Ba2Pt6BGe [R-3m], S substituting for B, 1 in 4 by HSE06 => electronic density of states near the Fermi level (within about 0.4 eV) 0.272 states/eV per atom
MgRhSi2 [Cmcm, #63], neutral missing silicon atom, 32-atom cell by HSEsol => electronic density of states near the Fermi level (within about 0.4 eV) 0.232 states/eV per atom
PtPdSi [Pm, #6], substitutional gallium on the platinum site (site 1 of 3), 1 in 12 by PBEsol => electronic density of states near the Fermi level (within about 0.4 eV) 0.162 states/eV per atom
Nb7Pt [R-3m] by r2SCAN-L => electronic density of states near the Fermi level (within about 0.4 eV) 0.844 states/eV per atom
BaMg2Si2 [I4/mmm, #139], substitutional lanthanum on the barium site, 1 in 5 by PBEsol => electronic density of states near the Fermi level (within about 0.4 eV) 0.383 states/eV per atom
CsCl-type FeSi, substitutional zinc on the silicon site, 1 in 16 by PBEsol (remark: doubtful: the average over energy may be far from the value at the Fermi level itself, and can even change the other way) => electronic density of states near the Fermi level (within about 0.4 eV) 0.277 states/eV per atom
HfZr2V2N5 [R-3m, #166], neutral missing nitrogen atom (next to 3 V and 3 Zr), 40-atom cell by r²SCAN => electronic density of states near the Fermi level (within about 0.4 eV) 0.496 states/eV per atom, spin polarization ratio near the Fermi energy 43.28 %, net spin magnetisation per cell 14.35 Bohr magnetons, maximum atom-resolved spin moment 1.718 Bohr magnetons
Sr3Ag2Ga7 [C2/m, #12] by r2SCAN+D3(BJ) => electronic density of states near the Fermi level (within about 0.4 eV) 0.353 states/eV per atom